{"formula": "intermetallic PdIn2(100) slab", "sg": "I4/mcm", "case": "13.1 Å thick layer", "xc": "DFT (PBEsol)", "workfunction [eV]": 3.9}